Computed values

Q: What does PET-MAD-S 1.6 (machine-learned potential) give for tetragonal SrRh$_{2}$SiGe (P4/nmm)?
A: The lowest zone-center optical phonon frequency (negative if imaginary) is 72.70 1/cm.

Q: What does r2SCAN meta-GGA give for orthorhombic RuIrO$_{4}$ (Pmn2$_{1}$) ((001) plane strained biaxially by +2.4%)?
A: The computed band gap is 0.00 eV.

Q: What does vdW-DF-cx give for tetragonal Cd$_{2}$SeTe (P4/nmm)?
A: The computed band gap is 0.00 eV.

Q: What does HSE06 hybrid DFT give for monoclinic CoSi (cobalt monosilicide) (C2/m)?
A: The DOS near E$_{F}$ (about ±0.2 eV) is 0.302 states/eV per atom.

Q: What does DFT-LDA give for trigonal TaPt$_{3}$Se$_{6}$Te$_{2}$ (P3m1)?
A: The DOS near E$_{F}$ (about ±0.4 eV) is 0.445 states/eV per atom.

Task: estimate the MACE-MPA-0 (machine-learned potential) result for tetragonal BaHfSn$_{2}$O$_{6}$ (P4mm).
Answer: V/N 14.6 Å³/atom

Task: estimate the HSE06 hybrid DFT result for Li3SbTe4 (Cmmm).
Answer: computed band gap 0.00 eV

Q: What does mTASK give for CsPbI3 (Cmcm) (+1.6% biaxial strain in the (001) plane)?
A: The energy at which optical absorption first reaches 10 per micrometre is 3.957 eV, the reflectivity at 589 nm is 10.69 %, the index of refraction at 589 nm is 1.972, the k (589 nm) is 0.000, the index of refraction at 193 nm is 0.944 and the k (193 nm) is 1.479.
As measured, unstrained CsPbI3 (phase not stated) has a refractive index of 2.46 (at 435 nm).

Q: What does HSE06 hybrid DFT give for hexagonal BaAu$_{2}$Si (P6$_{3}$/mmc)?
A: The V/N is 24.9 Å³/atom.

Task: estimate the LAK result for GaAl4N2P3 (I-4m2) (remark: doubtful: it includes the strain energy of another functional's geometry).
Answer: formation enthalpy -0.75 eV atom⁻¹

Q: What does evGW0@PBEsol give for tetragonal LiGaSnSe$_{4}$ (I$\bar{4}$)?
A: The computed lowest direct band-gap energy E$_{dir}$ is 2.727 eV.

Task: estimate the DFT (PBEsol) result for orthorhombic CaPtSi$_{3}$ (Cmmm).
Answer: V/N 18.1 Å³/atom